Calculated properties

## hydrogen-terminated Si(001)-2×1 surface, reaction SnCl2(g) + H* → SnHCl2* (insertion in a surface bond) at a surface Si atom, 2.36 nm² cell
r2SCAN+rVV10 results
Δμz per cell at the TS relative to the surface before reaction (z along the outward normal): -0.41 e Å
Hirshfeld partial charge of the reacting Si at the TS: 0.06 e
Hirshfeld partial charge of the reacting H at the TS: -0.11 e
Hirshfeld partial charge of the reacting Sn at the TS: 0.32 e
change in the cell's outward dipole (with the products adsorbed, from the surface before the step): -0.46 e Å

## a-SiO2 (4.1 OH/nm²), etch step (*O)SiCl3 + HF(g) → *OH + SiCl3F(g) (HF breaking the last Si-O back bond; once the site has reacted with 2 HCl), at the Si that starts bonded to O at 1.61, Cl at 2.01, Cl at 2.03 and Cl at 2.04 Å, whose 1.61 Å bond breaks, 1.45 nm² cell
r2SCAN+rVV10 results
remark: one patch of a glass that a learned potential made; one site of one small amorphous model; the surface is metastable, as it has a lower form
shift in the out-of-plane dipole per cell relative to the pre-step surface (positive toward vacuum, after reaction and loss of any volatile product): -0.06 e Å